Calculated properties

Compound  System  Method  Remark  Result
the second transition state in the aqueous cleavage of the Si-O bond of Si(OH)2-O in the ring Si(OH)2O(SiH2O)2 (a cluster model of strained SiO2) by HF with HCl  3 further explicit waters, etchant at 1 mol/L, its parts already together, associative path; at this point: H transfer  ωB97M-V/SMD//B3LYP-D4  the vibrations don't confirm a saddle  Si-O WBO (bond to leaving group) 0.52; intrinsic atomic orbital (IAO) charge on the Si center 1.93 e; IAO partial charge of the leaving oxygen atom -1.01 e
intermediate in the aqueous cleavage of the Si-O bond of Si(OH)2-O in the ring Si(OH)2O(SiH2O)3 (a cluster model of SiO2) by HF with H3PO4  3 further explicit waters, etchant at 1 mol/L, its parts already together, associative path; at this point: adduct  ωB97M-V/SMD//B3LYP-D4  -  Si-O WBO (bond to leaving group) 0.51; intrinsic atomic orbital (IAO) charge on the Si center 1.90 e; IAO partial charge of the leaving oxygen atom -1.00 e; WBI(Si–F, new bond) 0.46
second intermediate in the aqueous cleavage of the Si-O bond of Si(OSiH₃)(OH)₂-OH (a cluster model of SiO₂) by water  3 further explicit waters, in pure water, associative path; at this point: adduct  ωB97M-V/SMD//B3LYP-D4  -  Si-O WBO (bond to leaving group) 0.64; intrinsic atomic orbital (IAO) charge on the Si center 1.86 e; IAO partial charge of the leaving oxygen atom -0.88 e
the fourth transition state in the aqueous cleavage of the Si-O bond of SiF3-OSiH3 (a cluster model of SiO2) by acetic acid  3 further explicit waters, etchant at 1 mol/L, associative path; at this point: Si-O breaks  ωB97M-V/SMD//B3LYP-D4  -  Si-O WBO (bond to leaving group) 0.07; intrinsic atomic orbital (IAO) charge on the Si center 2.01 e; IAO partial charge of the leaving oxygen atom -0.91 e
the first transition state in the aqueous cleavage of the Si-O bond of Si(OH)F2-OSiH3 (a cluster model of SiO2) by HF  no further explicit waters, etchant at 1 mol/L, associative path; at this point: Si-F forms and H transfer  ωB97M-V/SMD//B3LYP-D4  -  Si-O WBO (bond to leaving group) 0.79; intrinsic atomic orbital (IAO) charge on the Si center 2.07 e; IAO partial charge of the leaving oxygen atom -1.01 e; Si-F WBO (bond being formed) 0.22
second intermediate in the aqueous cleavage of the Si-O bond of Si-OH at a corner of the cage Si4O6, whose other corners bear H (a cluster model of SiO2) by HF2⁻  3 further explicit waters, etchant at 1 mol/L, associative path; at this point: adduct  ωB97M-V/SMD//B3LYP-D4  -  Si-O WBO (bond to leaving group) 0.40; IAO partial charge of the leaving oxygen atom -0.70 e
first intermediate in the aqueous cleavage of the Si-O bond of Si-OH at a corner of the cube Si8O12, whose other corners bear H (a cluster model of SiO2) by HF  3 further explicit waters, etchant at 1 mol/L, associative path; at this point: adduct  ωB97M-V/SMD//B3LYP-D4  -  Si-O WBO (bond to leaving group) 0.65; intrinsic atomic orbital (IAO) charge on the Si center 1.92 e; IAO partial charge of the leaving oxygen atom -0.82 e; WBI(Si–F, new bond) 0.49
the first transition state in the aqueous cleavage of the Si-O bond of SiF3-OSi(OH)3 (a cluster model of SiO2) by H3PO4  2 further explicit waters, etchant at 1 mol/L, associative path; at this point: Si-O forms  ωB97M-V/SMD//B3LYP-D4  -  Si-O WBO (bond to leaving group) 0.75; intrinsic atomic orbital (IAO) charge on the Si center 2.08 e; IAO partial charge of the leaving oxygen atom -1.02 e; Si-O WBO (bond being formed) 0.22